DFT results

Compound & Symmetry & Case & Method & Remark & Result & measured \\
\hline
ordered Al$_2$CSe$_{0.5}$S$_{0.5}$ & I-4 & - & r²SCAN & - & maximum longitudinal piezoelectric modulus e 0.14 C/m2; piezoelectric coefficient d$_{33}$ maximized over crystal orientation 0.8 pC/N; maximum shear piezoelectric charge constant 2.4 pC/N; hydrostatic d coefficient magnitude 0.0 pC/N; longitudinal g$_{max}$ 8.3 mV m/N; maximum k_t² 0.1 % & - \\
β-yttrium trifluoride & - & - & r²SCAN & - & a-axis thermal pressure coefficient at 300 K 5.0 MPa/K; thermal pressure coefficient along the b axis at 300 K 4.6 MPa/K; temperature derivative of thermal pressure in the c direction at 300 K 4.8 MPa/K & - \\
Ni$_2$FeO$_4$ & Fd-3m & - & GGA-PBEsol & - & current-weighted electron mean free path at 300 K 0.90 nm; transport spin polarization P (majority minus minority) -100 % & - \\
SnSiSe4 & P-42c & - & r²SCAN and r²SCAN+rVV10 & - & highest infrared-active longitudinal optical mode frequency 467 1/cm & - \\
Sr3Al2TiO9 & P-3m1 & - & r²SCAN & - & mean phonon frequency 326 1/cm; θ$_D$ (from mean phonon frequency) 626 K; widest gap in the phonon density of states 49 1/cm; zero-point energy correction 60.7 meV per atom; c$_v$ at 298 K 0.588 J/g·K & - \\
ordered Sr$_{0.5}$Ca$_{0.5}$S & P4/nmm & - & r²SCAN+rVV10 & - & phonon contribution to the Helmholtz free energy (T = 50 K) 33 meV per atom; phonon contribution to the Helmholtz free energy (T = 100 K) 31 meV per atom; phonon contribution to the Helmholtz free energy (T = 200 K) 14 meV per atom; phonon contribution to the Helmholtz free energy (T = 298 K) -13 meV per atom; phonon contribution to the Helmholtz free energy (T = 600 K) -139 meV per atom; phonon contribution to the Helmholtz free energy (T = 1000 K) -364 meV per atom & - \\
CuAu-ordered copper indium telluride & - & at T = 300 K & r²SCAN+rVV10 & - & lattice thermal conductivity (κ$_l$) along [100] 8.9 W/m-K; b-axis lattice thermal conductivity 8.9 W/m-K; κ$_{lat}$ (c axis) 7.0 W/m-K & CuInTe2 (chalcopyrite, I-42d): thermal conductivity 4.9 W/(m K) (300 K) \\
BaP$_{10}$ & Cmc2$_1$ & at T = 300 K & r²SCAN & - & frequency at which the normalised accumulated lattice thermal conductivity for 100 nm crystallites reaches 50% 111 1/cm; frequency at which the normalised accumulated lattice thermal conductivity for 100 nm crystallites reaches 90% 210 1/cm & - \\
Ti3Pt4Sb4 & I-42m & - & r²SCAN & - & maximum longitudinal piezoelectric modulus e 0.34 C/m2; piezoelectric coefficient d$_{33}$ maximized over crystal orientation 2.8 pC/N; maximum shear piezoelectric charge constant 5.1 pC/N; hydrostatic d coefficient magnitude 0.0 pC/N; longitudinal g$_{max}$ 14.6 mV m/N; maximum k_t² 0.3 % & - \\
GeAs4S8 & F-43m & - & r²SCAN+rVV10 & has imaginary modes & lowest phonon frequency ω$_{min}$ (imaginary shown as negative) -21 1/cm; maximum phonon frequency 395 1/cm; highest zone-centre LO frequency 395 1/cm & - \\
lithium monophosphide & P2$_1$/c & positive charge carriers (holes) & r²SCAN with spin–orbit coupling & The undoped crystal's own electrons and holes change the coefficient by 10 μV/K or more up to 10¹⁸ per cm³ at 900 K, and the second set's often at heavier doping and lower temperature too. Those values hang on the gap, and on giving electrons and holes the same relaxation time. r2SCAN usually makes a gap too narrow. HSE06 gives these bands a gap of 1.49 eV & maximum S²σ/τ at 300 K 14 ×10¹⁰ W/(m K² s); maximum S²σ/τ at 600 K 38 ×10¹⁰ W/(m K² s); maximum S²σ/τ at 900 K 57 ×10¹⁰ W/(m K² s) & - \\
P$_2$Se$_2$O$_9$ & Cc & - & r²SCAN & - & frequency of the strongest IR mode 925 1/cm; band strength A of the most intense IR absorption 2580 km/mol; infrared intensity sum 17261 km/mol; highest infrared-active longitudinal optical mode frequency 1210 1/cm & - \\